Compound	Symmetry	System	Theory	Remark	Result
GaN	-	manganese dopant on a gallium site (MnGa), charge +2, spin 1, about C3v symmetry, nucleus: Ga with 4 N at 1.92 to 2.05 Å, 3.21 Å from the atom with the most spin, mean of 9 alike	DD-PBE0 on HSE06 geometries	-	e²qQ/h for ⁶⁹Ga 30.5 MHz; spin-up minus spin-down electron count in the atom's Voronoi cell 0.008 electrons
PSG with a 1:8 P:Si atomic ratio (modeled as Si<sub>32</sub>P<sub>4</sub>O<sub>74</sub>)	-	reaction P=O + NH3 → P(NH2)-OH of one molecule with one P=O bond, at one 1.45 Å bond picked for a low transition state and for a low product, with the attacked P bonded to 4 O, and the double bond's O to 1 P	r2SCAN+rVV10	barely checked against measurements; the glass is a bond-switching model; other bonds change too; probably about 0.2 eV too low, to judge by coupled cluster on molecules; includes the molecule's move from another atom, where it may react more easily	activation energy relative to the molecule's lowest-energy state next to the bond 2.00 eV
Rh<sub>3</sub>Se<sub>8</sub>	R-3	r2SCAN structure	PBEsol	-	Sharvin conductance per unit area through the (0001) plane 0.0948 ×10¹⁵ S/m²; Sharvin conductance per unit area through the (10-10) plane 0.252 ×10¹⁵ S/m²; Sharvin conductance per unit area through the (11-20) plane 0.249 ×10¹⁵ S/m²; Sharvin conductance per unit area through the (10-11) plane 0.214 ×10¹⁵ S/m²
an O vacancy near the interface of amorphous HfO2 on amorphous InGa3Zn2O8	-	0.2 Å into the amorphous HfO2 from interface 1, total charge +2, reaction: H in the O vacancy + H on a nearby anion → the vacancy + H2	r2SCAN + transition-state theory with a kT/h prefactor	one path at one site in one model; the products have a lower arrangement; not checked against measurements	log10 k_−1 (k_−1 in s⁻¹, reverse step, ZPE-corrected) at 125 °C 8.9; log10 k_−1 (k_−1 in s⁻¹, reverse step, ZPE-corrected) at 400 °C 10.7
wurtzite AlN with B on 4.17% of the cation sites and La on 4.17% of the cation sites	-	stress-free, one quasi-random Al44B2La2N48 cell, single domain	LDA	not checked against measurements	e33 piezoelectric coefficient 1.72 C/m²; e31 piezoelectric coefficient -0.63 C/m²; e15 piezoelectric coefficient -0.47 C/m²; e<sub>31</sub>,eff of a substrate-clamped thin film -1.20 C/m²
intermediate in the aqueous oxidation of the Ge-Si bond of GeH(GeH3)(SiH3)-SiH3 (a cluster model of SiGe) by H2O2	-	3 further explicit waters, etchant at 1 mol/L, multistep oxidation; at this point: with the bond broken and nothing in its place	B3LYP-D4/C-PCM	-	Ge(central)–Si(leaving) bond length 4.608 angstrom
single Co adatom on Si(100)-(2×1), with one NH2 and one H on each dimer, and every NH2 on the same side of the row	-	including any reaction with the surface	PBEsol	the same calculation in r2SCAN+rVV10 missed its lab check; an atom lies within the surface; it reacts with the surface, and a lower structure may well be missing	adsorption energy relative to the isolated gas-phase atom (positive = exothermic) 5.18 eV
antipolar Pbca ZrO<sub>2</sub> co-doped with 6.25% La and 6.25% Y on the cation sublattice and charge-compensated by 3.12% vacancies on the O sublattice	-	stress-free, one quasi-random Zr28La2Y2O62 cell	PBEsol	not checked against measurements	shortest pseudocubic lattice parameter 5.125 angstrom; second-longest pseudocubic lattice parameter 5.137 angstrom; largest pseudocubic lattice parameter 5.250 angstrom